Computed values

Calculations on (ethylcyclopentadienyl)(pyrrolyl)ruthenium adsorbed on a full inhibitor layer of (dimethylamino)trimethylsilane (bound by SiMe3(NMe2) + H* → SiC3H9* + C2H7N; 2.8 per nm²) on amorphous SiO2 with 4.1 OH per nm² (1.45 nm² cell, gas at 10 Pa) with transition-state theory on rev-vdW-DF2//r²SCAN+rVV10 (remark: not checked against measurements; one patch of a glass that a learned potential made; the slab has a lower form; with estimated vibrations) yield a log₁₀ of the equilibrium fractional surface coverage of the undissociated molecule at 250 °C, reactions excluded of -9.7.